Simulation summary

r²SCAN run on LiAlSn2As4 (Pc, no. 7) finished: net magnetic moment = 0.00 μB/atom
r²SCAN run on LiPbBiF8 (I-4, no. 82) finished: density = 6.39 g/cm³, energy above competing phases = 23 meV/atom, cohesive energy = 3.73 eV/atom
r²SCAN+rVV10 run on cubic double perovskite Sr2ZnWO6 finished: density = 6.96 g/cm³, energy above competing phases = 12 meV/atom, cohesive energy = 5.86 eV/atom
GGA-PBEsol run on CsLaO2 (P6_3/mmc, no. 194) finished: volume = 20.5 Å³/atom
vdW-DF3-opt2 run on Ba2Sn2Te3 (P-3m1) finished: density = 4.97 g/cm³, states at Fermi level = 0.076 per eV per atom
r²SCAN run on Mg2RhPt (Fm-3m, no. 225) finished: formation energy = -0.74 eV/atom
r²SCAN+rVV10 run on Zn2PI (R-3m) finished: volume = 23.7 Å³/atom
r²SCAN run on PaRuSn (Pnma) finished: energy above competing phases = 31 meV/atom, states at Fermi level = 0.89 per eV per atom
r²SCAN run on Eu2SnCl6 (P-62m, no. 189) finished: density = 4.75 g/cm³, cohesive energy = 3.90 eV/atom
r²SCAN run on BaGa4 (I4/mmm, no. 139) finished: width of the hyperbolic range of photon energy = 0.00 eV, chroma C* = 4, lightness L* = 81, redness a* = 1, yellowness b* = -3, least plasma energy over polarisations = 3.56 eV
r²SCAN run on Th3AlN (Cmcm, no. 63) finished: density = 10.09 g/cm³, energy above competing phases = 90 meV/atom, cohesive energy = 6.00 eV/atom, states at Fermi level = 0.80 per eV per atom
r²SCAN+rVV10 run on LaFe2Ge2 (I4/mmm, no. 139) finished: net magnetic moment = 1.08 μB/atom